* α-cristobalite SiO2(101) with 4.9 single silanols per nm², reaction O-SiH2(NEt2)* + H2O → O-SiH(NEt2)(OH)* + H2 (co-reactant's ligand exchange; following O-H* + SiH2(NEt2)2 → O-SiH2(NEt2)* + HNEt2; the grafted Si is bonded to one O of the surface), 1.63 nm² cell: rev-vdW-DF2//r²SCAN+rVV10 (remark: r2SCAN+rVV10 missed its lab check on barriers; a higher saddle may lie on the way) activation barrier (from the adsorbed state) 1.47 eV, transition-state energy (relative to the separated reactants) 0.79 eV, reverse barrier (from the adsorbed products) 1.27 eV